Simulation summary

Compound & Case & Theory & Remark & Result \\
\hline
gas-phase dissociative electron attachment e⁻ + SnH3(OMe) → SnH2(OMe)⁻ + H & - & PBE0-D3(BJ)//ωB97X-D3(BJ) & not checked against measurements & thermochemical threshold E$_{th}$(0 K) 0.88 eV \\
isolated neutral Br–Mo diatomic system & vs. E$_{cm}$, classical scattering on the repulsive part of V(r), lowest state found & scalar-relativistic Hartree-Fock & not checked against measurements & elastic momentum-transfer cross section Q$_m$ at 100 eV 4.88 Å²; elastic momentum-transfer cross section Q$_m$ at 300 eV 3.01 Å²; elastic momentum-transfer cross section Q$_m$ at 1000 eV 1.58 Å²; elastic momentum-transfer cross section Q$_m$ at 3000 eV 0.830 Å² \\
gaseous RhCl(OH)⁻ & triplet, anion of: chloro(hydroxo)rhodium & PBE0-D3(BJ)//ωB97X-D3(BJ) & the singlet is spin-contaminated, so the true gap is probably about twice this & S–T gap E$_{singlet}$ − E$_{triplet}$ (without ZPVE) 0.32 eV \\
gas-phase reaction Cu(P(CH3)3)Cp → Cu(P(CH3)3) + Cp & - & CCSD(T)//PBE0-D3(BJ) & not checked against measurements & reaction enthalpy at 298 K 404.2 kJ mol⁻¹ \\